Q: What does PET-OMAD-S (machine-learned potential) give for neutral antisite Si on the Ti sublattice (site 1 of 3) in NbTi3Si4 (No. 47) (32-atom cell, from the pure elements)?
A: The formation energy is 1.20 eV.

Task: estimate the PBE+D3(BJ) result for a neutral vacancy on the Se sublattice (site 4 of 4) in Hf3ZrSe8 (No. 10) (24-atom cell) (remark: doubtful: the moment doesn't fit the electron count, so bands are partly filled on this k-mesh).
Answer: net spin moment of the cell 1.395 μB and largest spin moment on one atom 0.212 μB

Task: estimate the BLYP result for Sr3CaHg2Sn2 (No. 115).
Answer: bulk modulus 32 GPa

Task: estimate the SevenNet-l3i5+D3(BJ) (machine-learned potential) result for Na6AgAuO2 (No. 225).
Answer: formation energy -0.77 eV/atom